Calculated properties

| Compound | Space group | Functional | Remark | Result |
|---|---|---|---|---|
| AlZrSbO6 | P42nm | HSE06 hybrid DFT | - | calculated electronic band gap 4.41 eV |
| CeCu2Zn3 | #191 | r2SCAN meta-GGA | - | unscreened free-electron (Drude) plasma energy 4.24 eV; lowest principal unscreened plasma frequency 3.97 eV; lowest volume plasmon energy E_p 12.57 eV; plasmonic FOM (−Re ε/Im ε) at 633 nm 0.72; absorptance averaged over the solar spectrum in the opaque limit 35 %; T_vis of a 10 nm film 34 % |
| Ba2MgAu6Al | R-3m | r2SCAN meta-GGA | - | reflectivity (450 nm) 58 %; reflectivity (550 nm) 57 %; reflectivity (633 nm) 59 %; reflectivity (650 nm) 59 % |
| Lu2ZnSe4 | Fd-3m | r2SCAN+rVV10 shifted to the HSE06 gap | - | long-wavelength index of refraction 2.59; high-frequency dielectric constant 6.72; refractive index at a wavelength of 589 nm 2.76; photon energy at which the direct absorption coefficient reaches 1 μm⁻¹ 2.68 eV; calculated absorption onset relative to the band gap 1.59 eV; photon energy at which the direct absorption coefficient reaches 10 μm⁻¹ 3.34 eV |
| CsRb2LaCl6 | R3 | r2SCAN+rVV10 | - | calculated electronic band gap 5.34 eV |
| Ca5RhPd2 | Pbam | r2SCAN meta-GGA | - | bare plasma frequency ω_pl 2.75 eV; RMS Fermi velocity 3.92 ×10⁵ m/s; ρ_0λ product 26.8 ×10⁻¹⁶ Ω m²; smallest intraband plasma frequency 2.55 eV; plasma frequency along the direction where it is highest 2.92 eV; resistivity scaling figure of merit ρλ for the best axis 24.3 ×10⁻¹⁶ Ω m² |
| CrRuZn | #107 | r2SCAN meta-GGA | - | d_NN(Cr–Ru) 2.55 Å; d_NN(Ru–Zn) 2.61 Å |
| Ca2Cu3AuGa4 | P-4m2 | r2SCAN meta-GGA | - | atomic volume 18.1 A^3/atom |
| (NO)(BrOF4) | Pnma | HSE06 hybrid DFT | - | calculated minimum direct energy gap 4.24 eV; calculated SOC-corrected band gap 4.21 eV |
| GeCl2·2H2O | #14 | r2SCAN+rVV10 | - | electric field gradient V_zz at Ge -12.6 ×10²¹ V/m²; EFG asymmetry (Ge) 0.66; Ge quadrupolar coupling constant C_Q (absolute value) 59.7 MHz; frequency of the uppermost Ge NQR line 9.58 MHz |
| Ca2Pt2InGe3 | #8 | r2SCAN meta-GGA | - | real part of the dielectric constant at a wavelength of 633 nm 1.7; imaginary part of the dielectric function at 633 nm 14 |
| Cr2MnAl | #71 | r2SCAN meta-GGA | - | volume-normalized absorption cross section of a small nanosphere in water (400–700 nm) 11 μm²/μm³; volume-normalized absorption cross section of a small nanosphere in water (700–1350 nm) 4.7 μm²/μm³ |
| KBiP2S6 | #4 | r2SCAN meta-GGA | - | electric field gradient V_zz at K 0.35 ×10²¹ V/m²; EFG asymmetry (K) 0.86; K quadrupolar coupling constant C_Q (absolute value) 0.509 MHz; frequency of the uppermost K NQR line 0.284 MHz; electric field gradient V_zz at Bi -12.5 ×10²¹ V/m²; EFG asymmetry (Bi) 0.63 |
| Zr3TiSi4 | #6 | r2SCAN meta-GGA | - | K_0 149 GPa |
| SrCoGe2 | Cmcm | r2SCAN meta-GGA | - | Co quadrupolar coupling constant C_Q (absolute value) 24.6 MHz; frequency of the uppermost Co NQR line 5.22 MHz; electric field gradient V_zz at Ge 7.10 ×10²¹ V/m²; EFG asymmetry (Ge) 0.44; Ge quadrupolar coupling constant C_Q (absolute value) 33.6 MHz; frequency of the uppermost Ge NQR line 5.52 MHz |
| Pt2CuGa | #139 | r2SCAN meta-GGA | metallic, and in good metals electrons carry most of the heat | Pugh's ratio B/G 3.16; P-wave velocity V_P 4.42 km/s; shear sound velocity 2.09 km/s; Debye velocity 2.35 km/s; Debye temperature θ_D 291 K; minimum lattice thermal conductivity 0.83 W/(m K) |
| SrC2O2N2 | #161 | HSE06 hybrid DFT | - | calculated electronic band gap 5.38 eV |
| CaYRhGa | Amm2 | r2SCAN meta-GGA | - | imaginary part of the interband dielectric function at 3 eV 9.9; imaginary part of the interband dielectric function at 5 eV 4.3 |
| TiPd6Au2 | #69 | r2SCAN meta-GGA | - | real part of the dielectric constant at a wavelength of 633 nm -4.5; imaginary part of the dielectric function at 633 nm 30 |
| Ti3Nb2C4 | #12 | r2SCAN meta-GGA | - | elastic stiffness constant C46 3.9 GPa |
| Ti4Nb3Al9 | #123 | r2SCAN meta-GGA | - | imaginary part of the interband dielectric function at 0.5 eV 100; imaginary part of the interband dielectric function at 0.75 eV 64; imaginary part of the interband dielectric function at 1 eV 40; imaginary part of the interband dielectric function at 1.25 eV 27; imaginary part of the interband dielectric function at 1.5 eV 25; imaginary part of the interband dielectric function at 2 eV 19 |
| Y2InSi | P21/m | r2SCAN meta-GGA | - | ΔH_f -0.73 eV/atom |
| Ac3Ta2O2N5 | #139 | r2SCAN shifted to the HSE06 gap | - | n_⊥c (λ = 589 nm) 3.01; refractive index n_c at 589 nm 2.75 |
| Hf3PdPt12 | P4/mmm | r2SCAN meta-GGA | - | mean Bader effective charge Q_B of Hf 2.00 e; mean Bader effective charge Q_B of Pd 0.12 e; mean Bader effective charge Q_B of Pt -0.51 e |